Computed values

## LiTaO3 in R-3c
r²SCAN results
remark: doubtful
CBM effective mass: 0.65 m_0

## TlAgCdS2 in P2/c
DFT-LDA results
CBM effective mass: 0.37 m_0

## K4Pt2Te3Se in Cm, +1.6% biaxial strain parallel to (100)
GGA-PBEsol results
remark: doubtful
CBM effective mass: 0.39 m_0

## InGa6As7 in R3, lattice parameters set to InGa6P7 values
HSE results
CBM effective mass: 0.34 m_0

## Mg2Ti2Ir2InAl in P-4m2
r²SCAN results
remark: doubtful: two programs disagree under PBEsol
CBM effective mass: 2.23 m_0

## NaSbO3 in Cmcm
r²SCAN results
CBM effective mass: 0.44 m_0

## Cd2Zn2Se3Te in C2, -0.5% biaxial strain in the (001) plane
r²SCAN results
CBM effective mass: 0.10 m_0

## cadmium dolomite (MgCdC2O6)
r²SCAN results
CBM effective mass: 0.89 m_0

## K4LiCuAsBi in Cm
AK13 results
CBM effective mass: 0.79 m_0

## LaCoH6 in R-3m
TM results
CBM effective mass: 0.75 m_0

## Pb2Be2S3Se in R3m
r²SCAN results
CBM effective mass: 0.53 m_0

## ordered Ta0.5Nb0.5N in Imm2, -1% biaxial strain parallel to (001)
DFT-LDA results
CBM effective mass: 0.43 m_0

## Y2GaAlN4 in C2/m, +1% strain along [010], no Poisson relaxation
GGA-PBEsol results
remark: doubtful
CBM effective mass: 0.36 m_0

## AlB2N3 in Cm, external pressure of 3 GPa
r2SCAN+rVV10 results
CBM effective mass: 0.87 m_0

## Sr2Hf2ZrO8 in C2/m
TASK results
CBM effective mass: 1.19 m_0

## C4H4N8 in P21/c, external pressure of 1.5 GPa
HSE06+D3 results
CBM effective mass: 1.54 m_0

## AgAuGeO2 in C2/c, lattice parameters set to AgAuSnO2 values
GGA-PBEsol results
CBM effective mass: 0.62 m_0

## RbTlLi2Cd2Te4 in C222
r²SCAN results
CBM effective mass: 0.42 m_0

## GaAlPAs in P3m1, +3% biaxial strain parallel to (0001)
WC results
CBM effective mass: 0.08 m_0

## Cd4HgS2Te3 in Cm
WC results
remark: doubtful: the gap is so narrow that the bands may be inverted
CBM effective mass: 0.04 m_0

## Ba3Ti2O7 in Imm2
r²SCAN results
remark: doubtful: two programs disagree under PBEsol
CBM effective mass: 0.92 m_0

## Al5PAs2Sb2 in I-4m2
rSCAN results
CBM effective mass: 0.23 m_0

## Ca3SiN3 in R-3, on the lattice of Sr3SiN3
GGA-PBEsol results
CBM effective mass: 0.78 m_0

## C10H6Ga2F4N4 in C2/m, -1.5% [001] uniaxial strain
HSE06+D3(BJ) results
remark: doubtful
CBM effective mass: 3.47 m_0